Computed values

At the HSE06 on r²SCAN geometries level, an O atom (bonded to 3 In and 1 Ga; 3.08 Å from the defect) at interstitial H (charge -1; as H on metal; nearest metals Zn at 1.7 Å, Ga at 1.9 Å, In at 3.0 Å, In at 3.3 Å and Zn at 3.4 Å) in amorphous InGaZnO4 (remark: such values missed their lab check; a learned potential made the glass; usually not the lowest form at this charge; the sign means little, as η is near 1) shows a C_Q(¹⁷O) of -2.77 MHz.